According to r²SCAN, HfSi4Zr in No. 12 has a crystallographic density Dx of 6.421 g/cm³, an average distance from each atom to its closest neighbor of 2.557 angstrom, a length of lattice vector a of 14.75 angstrom, a length of lattice vector b of 3.662 angstrom, a unit-cell edge length c of 7.315 angstrom and a β angle of the conventional unit cell of 90.01 degrees.
At the GGA-PBE level, RuSe4Sn in No. 65 shows a crystallographic density Dx of 6.010 g/cm³, an average distance from each atom to its closest neighbor of 2.536 angstrom, a length of lattice vector a of 8.566 angstrom, a length of lattice vector b of 8.590 angstrom, a unit-cell edge length c of 4.022 angstrom and a mean bond length between the Sn site and its 6 nearest neighbours of 2.722 angstrom.
According to GGA-PBE, O6Si2Sn in No. 21 has a crystallographic density Dx of 2.999 g/cm³, an average distance from each atom to its closest neighbor of 1.669 angstrom, a length of lattice vector a of 5.264 angstrom, a length of lattice vector b of 9.620 angstrom, a unit-cell edge length c of 5.923 angstrom and a mean bond length between the Sn site and its 4 nearest neighbours of 1.938 angstrom.
According to GGA-PBEsol, HfO8Ti3 in No. 111 has a crystallographic density Dx of 6.277 g/cm³, an average distance from each atom to its closest neighbor of 1.905 angstrom, a length of lattice vector a of 4.836 angstrom, a unit-cell edge length c of 5.091 angstrom and an average first-shell bond length around the Ti site of 2.050 angstrom.
According to GGA-PBE, HfSi2W in No. 26 has a crystallographic density Dx of 11.06 g/cm³, an average distance from each atom to its closest neighbor of 2.546 angstrom, a length of lattice vector a of 4.044 angstrom, a length of lattice vector b of 4.964 angstrom, a unit-cell edge length c of 6.262 angstrom and a mean bond length between the Hf site and its 7 nearest neighbours of 2.674 angstrom.
At the r²SCAN level, HfGeSi2O8 in P3 shows a crystallographic density Dx of 3.237 g/cm³, an average distance from each atom to its closest neighbor of 1.650 angstrom, a length of lattice vector a of 5.280 angstrom, a unit-cell edge length c of 9.247 angstrom and a mean bond length between the Hf site and its 4 nearest neighbours of 1.927 angstrom.
At the r²SCAN level, Cd5O6Zn in No. 187 shows a crystallographic density Dx of 6.712 g/cm³, an average distance from each atom to its closest neighbor of 2.197 angstrom, a length of lattice vector a of 3.840 angstrom, a unit-cell edge length c of 14.01 angstrom and a mean bond length between the Cd site and its 5 nearest neighbours of 2.281 angstrom.
Measurements on unstrained SrTiO3 (cubic, Pm-3m) find a density of 5.116 g/cm³ (single crystal, 293 K). At the GGA-PBEsol level, cubic SrTiO3 in Pm-3m (-0.5% uniaxial strain along [001]) shows a crystallographic density Dx of 5.167 g/cm³, an average distance from each atom to its closest neighbor of 2.105 angstrom, a shortest Sr–X distance (X in the first shell) of 2.750 angstrom, a d_max from Sr to its first coordination shell of 2.758 angstrom and a mean strain normal to the load axis of 0.117 %.
According to GGA-PBEsol, CoFe2Pd in No. 166 has a crystallographic density Dx of 9.481 g/cm³, an average distance from each atom to its closest neighbor of 2.494 angstrom, a length of lattice vector a of 2.609 angstrom, a unit-cell edge length c of 24.69 angstrom and a mean bond length between the Pd site and its 12 nearest neighbours of 2.628 angstrom.
At the GGA-PBE level, Ge4Si3Zr in No. 6 shows a crystallographic density Dx of 4.895 g/cm³, an average distance from each atom to its closest neighbor of 2.456 angstrom, a length of lattice vector a of 6.398 angstrom, a length of lattice vector b of 3.863 angstrom, a unit-cell edge length c of 6.434 angstrom and a β angle of the conventional unit cell of 96.29 degrees.
According to GGA-PBE, Cd6S2Se3Te in No. 8 has a crystallographic density Dx of 5.489 g/cm³, an average distance from each atom to its closest neighbor of 2.646 angstrom, a length of lattice vector a of 20.38 angstrom, a length of lattice vector b of 4.064 angstrom, a unit-cell edge length c of 8.245 angstrom and a β angle of the conventional unit cell of 102.2 degrees.
According to GGA-PBE, PdPtZn2 in No. 123 has a crystallographic density Dx of 12.34 g/cm³, an average distance from each atom to its closest neighbor of 2.666 angstrom, a length of lattice vector a of 3.146 angstrom, a unit-cell edge length c of 5.878 angstrom and a mean bond length between the Pt site and its 8 nearest neighbours of 2.667 angstrom.